{"formula": "CuAu-I ordered InGaAs2", "sg": "P-4m2", "case": "vacancy of In next to interstitial H, In and Ga in alternate (001) planes (the real alloy is mostly random), charge -1, Cs symmetry, atom: the defect's H, with 1 As as neighbours", "xc": "r2SCAN", "remark": "a nearby empty level may soften the modes too much", "largest principal self-force constant with all other atoms frozen [eV/Å²]": 17.2, "on-site force constant along the intermediate principal axis (all other atoms fixed) [eV/Å²]": 1.23, "minimum principal value of the onsite force-constant tensor Φii (all other atoms clamped) [eV/Å²]": 0.92}
{"formula": "A-La2O3", "case": "Al(La)-Hf(La), charge +1, C1 but nearly Cs symmetry, atom: the defect's Al, with 4 O as neighbours", "xc": "r2SCAN", "largest principal self-force constant with all other atoms frozen [eV/Å²]": 27.5, "on-site force constant along the intermediate principal axis (all other atoms fixed) [eV/Å²]": 22.8, "minimum principal value of the onsite force-constant tensor Φii (all other atoms clamped) [eV/Å²]": 19.5}
{"formula": "β-Ga2O3", "sg": "C2/m", "case": "N on O's site, charge 0, at a 3-fold site of O, Cs symmetry, atom: the defect's N, with 3 Ga as neighbours", "xc": "r2SCAN", "largest principal self-force constant with all other atoms frozen [eV/Å²]": 25.6, "on-site force constant along the intermediate principal axis (all other atoms fixed) [eV/Å²]": 24.8, "minimum principal value of the onsite force-constant tensor Φii (all other atoms clamped) [eV/Å²]": 5.98}
{"formula": "Ge-I", "case": "In(Ge)-Si(Ge), at the measured lattice, charge -1, C3v symmetry, atom: the defect's Si, with 3 Ge and 1 In as neighbours", "xc": "r2SCAN", "largest principal self-force constant with all other atoms frozen [eV/Å²]": 12.8, "on-site force constant along the intermediate principal axis (all other atoms fixed) [eV/Å²]": 12.7, "minimum principal value of the onsite force-constant tensor Φii (all other atoms clamped) [eV/Å²]": 12.7}
{"formula": "cubic Sc2O3", "case": "V(Sc)-H(i), charge 0, C1 symmetry, atom: the defect's O, with 1 O and 3 Sc as neighbours", "xc": "r2SCAN", "largest principal self-force constant with all other atoms frozen [eV/Å²]": 22.2, "on-site force constant along the intermediate principal axis (all other atoms fixed) [eV/Å²]": 11.7, "minimum principal value of the onsite force-constant tensor Φii (all other atoms clamped) [eV/Å²]": 4.87}
{"formula": "2H-WS2", "sg": "P6_3/mmc", "case": "N(S)-N(S), 2H polytype, at the measured lattice, charge 0, Cs symmetry, atom: the other of the defect's two N, with 3 W as neighbours", "xc": "r2SCAN", "largest principal self-force constant with all other atoms frozen [eV/Å²]": 18.5, "on-site force constant along the intermediate principal axis (all other atoms fixed) [eV/Å²]": 17.6, "minimum principal value of the onsite force-constant tensor Φii (all other atoms clamped) [eV/Å²]": 16.5}
{"formula": "c-BN", "case": "B(i) defect, charge -1, Cs but nearly C2v symmetry, atom: the defect's B, with 1 N and 2 B as neighbours", "xc": "r2SCAN", "largest principal self-force constant with all other atoms frozen [eV/Å²]": 70.8, "on-site force constant along the intermediate principal axis (all other atoms fixed) [eV/Å²]": 54.9, "minimum principal value of the onsite force-constant tensor Φii (all other atoms clamped) [eV/Å²]": 15.4}
{"formula": "HfO2", "sg": "Pca2_1", "case": "N(O)-Sc(Hf), charge 0, at a 3-fold site of O, C1 symmetry, atom: the defect's N, with 1 O, 3 Hf and 1 Sc as neighbours", "xc": "r2SCAN", "largest principal self-force constant with all other atoms frozen [eV/Å²]": 23.5, "on-site force constant along the intermediate principal axis (all other atoms fixed) [eV/Å²]": 16.6, "minimum principal value of the onsite force-constant tensor Φii (all other atoms clamped) [eV/Å²]": 8.58}